Computed values

Formula; Symmetry; System; Functional; Remark; Result
α-quartz SiO2; P3221; -1% biaxial strain in the (0001) plane; PET-OMAD-S+D3(BJ) (machine-learned potential); -; "E_strained − E_unstrained 0.634 meV/atom; mean in-plane normal stress in the tension-positive convention -0.841 GPa"
WC-type WN; -; -1% (0001) biaxial strain; SCAN; -; "N(E) within ~0.2 eV of E_F 0.460 states/eV per atom; average Fermi velocity 7.804 10⁵ m/s"
trigonal ZnCd2MgS4; P3m1; P3m1 ordering, 40% unlike pairs; DFT (PBEsol); -; "cell length a 3.994 angstrom; c 13.14 angstrom; density 4.049 g/cm^3; mean distance to the closest neighbouring atom 2.419 angstrom"
trigonal ordered Ge0.25Si0.75; P3m1; -; PBE0; -; computed lowest direct band-gap energy E_dir 2.057 eV
rhombohedral ordered InP0.5Sb0.5; R3m; -; r2SCAN meta-GGA; -; "cell length a 4.402 angstrom; c 21.68 angstrom; density 5.237 g/cm^3; mean distance to the closest neighbouring atom 2.632 angstrom"
orthorhombic ordered Zr0.5Ti0.5O2; Cmmm; -; PET-OMAD-S (machine-learned potential); -; wavenumber of the lowest-lying optical phonon at the Brillouin zone centre (negative if imaginary) -175.6 cm-1
trigonal SiH; P-3m1; -; DFT-LDA; -; reciprocal of the direction-averaged inverse hole effective mass 0.276 m₀
tetragonal Al2Ga3InN6; P-4m2; +1.5% (001) biaxial strain; DFT (PBE); -; "cell length a 3.285 angstrom; c 13.53 angstrom; density 5.253 g/cm^3; mean distance to the closest neighbouring atom 1.969 angstrom; minimum distance from Ga to its nearest neighbors 1.978 angstrom; longest Ga–neighbour distance in the first coordination sphere 1.991 angstrom"
monoclinic Ni4Ba5CO13; Pm; -; PBE+U; -; ΔH_f -2.08 eV/atom
BaSrTi2O6; Amm2; +2.4% biaxial strain in the (001) plane; DFT (PBEsol); without LO-TO splitting; top zone-centre optical mode 649 cm-1
monoclinic SiGe2Sb4; P2_1/m; -; DFT-LDA; -; N(E) within ~0.4 eV of E_F 0.339 states/eV per atom
monoclinic Al8C3Sn3; C2/m; -; PET-OMAD-S (machine-learned potential); -; mean atomic volume 17.5 Å^3/atom
trigonal ZrHf2SSe5; P3m1; +1.6% (0001) biaxial strain, out-of-plane dimension fixed; MACE-MPA-0+D3(BJ) (machine-learned potential); -; "E_strained − E_unstrained 4.917 meV/atom; mean in-plane normal stress in the tension-positive convention 1.988 GPa"
Sn2Ge2SeS2Te; Pm; -; GW (G0W0 from PBE); -; computed lowest direct band-gap energy E_dir 0.861 eV
rhombohedral InYN2; R-3m; -; r2SCAN+rVV10; -; computed lowest direct band-gap energy E_dir 2.462 eV
Ga2TeSe; P-3m1; +2% biaxial strain in the (0001) plane; PBE+D3(BJ); -; "cell length a 4.012 angstrom; c 16.07 angstrom; density 5.130 g/cm^3; mean distance to the closest neighbouring atom 2.530 angstrom; minimum distance from Se to its nearest neighbors 2.551 angstrom; longest Se–neighbour distance in the first coordination sphere 2.551 angstrom"
tetragonal TaFeSr2O6; P4/mmm; +2.25% shear, axes [100] and [001]; DFT (PBEsol); -; "N(E) within ~0.2 eV of E_F 0.267 states/eV per atom; spin polarisation near the Fermi level -42.85 %; maximum site-projected spin moment 3.035 μ_B; E_strained − E_unstrained 1.619 meV/atom; shear stress component 1.880 GPa"
stannite InZn2CuSe4; -; -; PET-MAD-S 1.6+D3(BJ) (machine-learned potential); -; wavenumber of the lowest-lying optical phonon at the Brillouin zone centre (negative if imaginary) 62.40 cm-1
tetragonal ZnSnO2; P4mm; under 1 GPa pressure; DFT-LDA; -; N(E) within ~0.4 eV of E_F 0.128 states/eV per atom
SiSn; C2/c; -0.5% biaxial strain in the (001) plane; DFT (PBE); -; wavenumber of the lowest-lying optical phonon at the Brillouin zone centre (negative if imaginary) 56.54 cm-1
rhombohedral Ti2Hf2CN3; R3m; -1% (0001) biaxial strain; DFT (PBE); -; "N(E) within ~0.2 eV of E_F 0.352 states/eV per atom; E_strained − E_unstrained 3.775 meV/atom; mean in-plane normal stress in the tension-positive convention -5.365 GPa"
Cu2InGaO4; C2/m; at 5 GPa; MACE-MPA-0 (machine-learned potential); without LO-TO splitting; top zone-centre optical mode 642 cm-1
6H-Ta2Ba4O9; P6_3/m; -; DFT (PBEsol); without LO-TO splitting; top zone-centre optical mode 789 cm-1
TaNbCN; P3m1; at 2.5 GPa; PW91; -; "N(E) within ~0.2 eV of E_F 0.407 states/eV per atom; average Fermi velocity 4.469 10⁵ m/s"